We ran r2SCAN meta-GGA on O<sub>6</sub>SbYZr (P-31c, No. 163) and found that its nearest-neighbour Sb–O distance is 1.99 Å, its nearest-neighbour Zr–O distance is 2.10 Å and its nearest-neighbour Y–O distance is 2.31 Å.
We ran r2SCAN+U on CuO<sub>10</sub>Te<sub>2</sub>V<sub>2</sub> (P-1, No. 2) and found that its magnitude of the V quadrupole coupling constant is 5.66 MHz, its highest-frequency V NQR line is 1.19 MHz, its V<sub>zz</sub> at the Te nucleus is -47.5 ×10²¹ V/m² and its asymmetry parameter η of the Te EFG tensor is 0.24.
We ran r2SCAN+U on CoGa<sub>2</sub>InO<sub>6</sub> (C2/c, No. 15) and found that its nearest-neighbour Ga–O distance is 1.84 Å, its nearest-neighbour Co–O distance is 1.90 Å and its nearest-neighbour In–O distance is 2.13 Å.
We ran r2SCAN meta-GGA on the 99Ru Mössbauer spectrum of PdRuZr<sub>2</sub> (P4/mmm, No. 123) and found that its δ(Ru) relative to metallic Ru is 0.02 mm/s, its nuclear quadrupole coupling constant of ruthenium is 0.19 mm/s, its V<sub>zz</sub> at the Ru nucleus is 2.46 ×10²¹ V/m² and its asymmetry parameter η of the Ru EFG tensor is 0.00.
When Hf<sub>4</sub>RhRu<sub>3</sub> (Pmmm, No. 47) is calculated with r2SCAN meta-GGA, the plasma frequency is 4.39 eV, the RMS Fermi velocity is 5.31 ×10⁵ m/s, the ρ<sub>0</sub> × λ is 14.8 ×10⁻¹⁶ Ω m², the lowest plasma frequency ω<sub>p</sub> is 4.16 eV, the Drude plasma energy (maximum over directions) is 4.55 eV and the resistivity scaling figure of merit ρλ for the best axis is 13.8 ×10⁻¹⁶ Ω m².
When Ba<sub>3</sub>Ca<sub>3</sub>Cr<sub>2</sub>N<sub>8</sub> (P2<sub>1</sub>2<sub>1</sub>2<sub>1</sub>, No. 19) is calculated with HSE06 hybrid DFT, the calculated E<sub>g</sub> is 2.6 eV.
We ran r2SCAN meta-GGA on Cu<sub>4</sub>MnPd<sub>4</sub> (I4/mmm, No. 139) and found that its 11 component of the elastic stiffness tensor in Voigt notation is 259 GPa, its 12 component of the elastic stiffness tensor in Voigt notation is 90.4 GPa, its 13 component of the elastic stiffness tensor in Voigt notation is 141 GPa, its 33 component of the elastic stiffness tensor in Voigt notation is 210 GPa, its 44 component of the elastic stiffness tensor in Voigt notation is 85.0 GPa and its 66 component of the elastic stiffness tensor in Voigt notation is 30.1 GPa.
When AgBaPtSb<sub>2</sub> (P4/nmm, No. 129) is calculated with r2SCAN+rVV10, the plasma frequency is 3.84 eV, the RMS Fermi velocity is 6.95 ×10⁵ m/s, the ρ<sub>0</sub> × λ is 24.4 ×10⁻¹⁶ Ω m², the lowest plasma frequency ω<sub>p</sub> is 2.67 eV, the Drude plasma energy (maximum over directions) is 4.31 eV and the resistivity scaling figure of merit ρλ for the best axis is 19.9 ×10⁻¹⁶ Ω m².
When Li<sub>2</sub>PaS<sub>6</sub>Ti<sub>2</sub> (C2/m, No. 12) is calculated with r2SCAN meta-GGA, the D(E<sub>F</sub>) is 0.20 per eV per atom.
We ran r2SCAN+U shifted to the HSE06 gap on MnPd2F8 (C2/c) and found that its zero-frequency electronic refractive index is 2.08, its ε<sub>∞</sub> is 4.32, its 589 nm refractive index is 2.52, its long-wavelength Δn is 0.274, its double refraction for 589 nm light is 0.660 and its threshold energy for direct absorption of 1 per micrometer is 2.25 eV.
We ran HSE06 hybrid DFT on Ag<sub>5</sub>F<sub>4</sub>O (I4/m, No. 87) and found that its maximum absolute site-projected moment within O spheres is 0.39 Bohr magnetons and its maximum absolute site-projected moment within Ag spheres is 0.12 Bohr magnetons.
We ran r2SCAN meta-GGA on BaNiSi2 (R-3m) and found that its Ba 5p orbital occupancy per atom is 5.9, its occupied Ba 5p band centre relative to E<sub>F</sub> is -13.60 eV, its Ni 3d orbital occupancy per atom is 8.9, its occupied Ni 3d band centre relative to E<sub>F</sub> is -2.36 eV, its Si 3p orbital occupancy per atom is 3.2 and its occupied Si 3p band centre relative to E<sub>F</sub> is -3.42 eV.
We ran r2SCAN+U on Cs<sub>2</sub>CuF<sub>6</sub>Pb (I4/mmm, No. 139) and found that its energy above the convex hull is 19 meV atom⁻¹, its volumetric mass density is 5.91 g/cm^3 and its ΔE<sub>f</sub> with SOC is -2.514 eV per atom.
When YCmO4 (R-3m) is calculated with r2SCAN meta-GGA, the M<sub>tot</sub> is 5 μB per formula unit, the magnetic polarization J is 0.75 T and the spin polarization of the density of states at the Fermi level is 100 %.
When Co5Ni (C2/m) is calculated with r2SCAN meta-GGA, the plasma frequency is 7.14 eV, the RMS Fermi velocity is 4.94 ×10⁵ m/s, the ρ<sub>0</sub> × λ is 6.68 ×10⁻¹⁶ Ω m², the lowest plasma frequency ω<sub>p</sub> is 7.05 eV, the Drude plasma energy (maximum over directions) is 7.22 eV and the resistivity scaling figure of merit ρλ for the best axis is 6.17 ×10⁻¹⁶ Ω m².
When Ca2CdN2 (I4/mmm) is calculated with r2SCAN shifted to the HSE06 gap, the ordinary refractive index at 589 nm is 2.62 and the n<sub>c</sub>(589 nm) is 3.48.